Simulation summary

* ScSbSeSTe, two-dimensional structure: PBE ΔE_mix vs. isostructural 2D ScSbSe₂Te and 2D ScSbS₂Te -0.225 meV atom⁻¹